We ran scalar-relativistic r²SCAN on the isolated neutral Si–Mn diatomic system (lowest electronic state found, the interaction energy over the bare nuclei's repulsion) (remark: not checked against measurements) and found that its screening function (0.45 Å apart) is 0.0872, its screening function (0.5 Å apart) is 0.0718, its screening function (0.6 Å apart) is 0.0506, its screening function (0.7 Å apart) is 0.0368, its screening function (0.8 Å apart) is 0.0259 and its screening function (0.9 Å apart) is 0.0176.
We ran scalar-relativistic r²SCAN on an isolated pair of neutral P and Sc atoms (lowest electronic state found, the interaction energy over the bare nuclei's repulsion) (remark: not checked against measurements) and found that its screening function (1 Å apart) is 0.0164, its screening function (1.1 Å apart) is 0.0113, its screening function (1.2 Å apart) is 0.00778, its screening function (1.3 Å apart) is 0.00541, its screening function (1.4 Å apart) is 0.00357 and its screening function (1.5 Å apart) is 0.00220.
We ran scalar-relativistic r²SCAN on the isolated neutral Ne–Sr diatomic system (lowest electronic state found, the interaction energy over the bare nuclei's repulsion) (remark: not checked against measurements) and found that its screening function (3 Å apart) is 6.54e-05, its screening function (3.25 Å apart) is 4.72e-05 and its screening function (3.5 Å apart) is 3.25e-05.
When the isolated neutral B–Sr diatomic system (lowest electronic state found, the interaction energy over the bare nuclei's repulsion) is calculated with scalar-relativistic r²SCAN (remark: not checked against measurements), the screening function (0.4 Å apart) is 0.121, the screening function (0.45 Å apart) is 0.0988, the screening function (0.5 Å apart) is 0.0817, the screening function (0.6 Å apart) is 0.0581, the screening function (0.7 Å apart) is 0.0427 and the screening function (0.8 Å apart) is 0.0312.
When the isolated neutral Y–Pt diatomic system (lowest electronic state found, the interaction energy over the bare nuclei's repulsion) is calculated with scalar-relativistic r²SCAN (remark: not checked against measurements; lacks spin-orbit coupling, which matters here), the screening function (1.1 Å apart) is 0.00365, the screening function (1.2 Å apart) is 0.00244, the screening function (1.3 Å apart) is 0.00160, the screening function (1.4 Å apart) is 0.00102, the screening function (1.5 Å apart) is 0.000602 and the screening function (1.6 Å apart) is 0.000312.
When the isolated neutral Se–Re diatomic system (lowest electronic state found, the interaction energy over the bare nuclei's repulsion) is calculated with scalar-relativistic r²SCAN (remark: not checked against measurements; lacks spin-orbit coupling, which matters here), the screening function (1.6 Å apart) is 0.000399, the screening function (1.8 Å apart) is 3.41e-05, the screening function (2 Å apart) is -0.000152 and the screening function (2.2 Å apart) is -0.000228.
When the isolated neutral Co–Lu diatomic system (lowest electronic state found, the interaction energy over the bare nuclei's repulsion) is calculated with scalar-relativistic r²SCAN (remark: not checked against measurements; r2SCAN's free Co atom has a configuration that isn't the lowest in CCSD(T)), the screening function (1 Å apart) is 0.00433, the screening function (1.1 Å apart) is 0.00277, the screening function (1.2 Å apart) is 0.00173, the screening function (1.3 Å apart) is 0.00103, the screening function (1.4 Å apart) is 0.000564 and the screening function (1.5 Å apart) is 0.000264.
When the isolated neutral N–Ag diatomic system (lowest electronic state found, the interaction energy over the bare nuclei's repulsion) is calculated with scalar-relativistic r²SCAN (remark: not checked against measurements), the screening function (1.6 Å apart) is 0.000157, the screening function (1.8 Å apart) is -0.000384 and the screening function (2 Å apart) is -0.000562.
When the isolated neutral Mn–Tc diatomic system (lowest electronic state found, the interaction energy over the bare nuclei's repulsion) is calculated with scalar-relativistic r²SCAN (remark: not checked against measurements), the screening function (0.6 Å apart) is 0.0378, the screening function (0.7 Å apart) is 0.0239 and the screening function (0.8 Å apart) is 0.0151.
When the isolated neutral Na–I diatomic system (lowest electronic state found, the interaction energy over the bare nuclei's repulsion) is calculated with scalar-relativistic r²SCAN (remark: not checked against measurements), the screening function (1.1 Å apart) is 0.00854, the screening function (1.2 Å apart) is 0.00623, the screening function (1.3 Å apart) is 0.00463, the screening function (1.4 Å apart) is 0.00345, the screening function (1.5 Å apart) is 0.00254 and the screening function (1.6 Å apart) is 0.00181.
We ran scalar-relativistic r²SCAN on the isolated neutral Cl–Ba diatomic system (lowest electronic state found, the interaction energy over the bare nuclei's repulsion) (remark: not checked against measurements) and found that its screening function (2 Å apart) is -7.67e-05 and its screening function (2.2 Å apart) is -0.000538.
When an isolated pair of neutral Ta and Pt atoms (lowest electronic state found, the interaction energy over the bare nuclei's repulsion) is calculated with scalar-relativistic r²SCAN (remark: not checked against measurements; lacks spin-orbit coupling, which matters here), the screening function (1.8 Å apart) is -1.18e-05 and the screening function (2 Å apart) is -0.000106.
When an isolated pair of neutral Ar and Os atoms (lowest electronic state found, the interaction energy over the bare nuclei's repulsion) is calculated with scalar-relativistic r²SCAN (remark: not checked against measurements; lacks spin-orbit coupling, which matters here), the screening function (2.8 Å apart) is 1.26e-05, the screening function (3 Å apart) is 3.92e-06 and the screening function (3.25 Å apart) is -1.36e-06.
We ran scalar-relativistic r²SCAN on the isolated neutral V–Y diatomic system (lowest electronic state found, the interaction energy over the bare nuclei's repulsion) (remark: not checked against measurements; r2SCAN's free V atom has a configuration that isn't the lowest in CCSD(T)) and found that its screening function (0.9 Å apart) is 0.0129, its screening function (1 Å apart) is 0.00900, its screening function (1.1 Å apart) is 0.00617, its screening function (1.2 Å apart) is 0.00418, its screening function (1.3 Å apart) is 0.00278 and its screening function (1.4 Å apart) is 0.00178.
When the isolated neutral Mn–Ga diatomic system (lowest electronic state found, the interaction energy over the bare nuclei's repulsion) is calculated with scalar-relativistic r²SCAN (remark: not checked against measurements), the screening function (1.2 Å apart) is 0.00413, the screening function (1.3 Å apart) is 0.00282, the screening function (1.4 Å apart) is 0.00189, the screening function (1.5 Å apart) is 0.00125, the screening function (1.6 Å apart) is 0.000794 and the screening function (1.8 Å apart) is 0.000245.
We ran scalar-relativistic r²SCAN on an isolated pair of neutral Mn and Nb atoms (lowest electronic state found, the interaction energy over the bare nuclei's repulsion) (remark: not checked against measurements) and found that its screening function (0.25 Å apart) is 0.177, its screening function (0.3 Å apart) is 0.140, its screening function (0.35 Å apart) is 0.109, its screening function (0.4 Å apart) is 0.0864, its screening function (0.45 Å apart) is 0.0698 and its screening function (0.5 Å apart) is 0.0567.